Within DD-PBE0 on HSE06 geometries, F on O's site in rutile TiO2 (space group P42/mnm) (charge 0, spin 1/2, about Cs symmetry, nucleus: Ti with 6 O at 1.91 to 2.03 Å, 3.54 Å from the atom with the most spin) (remark: hardly checked against measurements for such a metal; the orbital term is left out, and may be large) is found to have a ⁴⁷Ti anisotropic hyperfine coupling b (A∥ = a + 2b) of -0.52 MHz.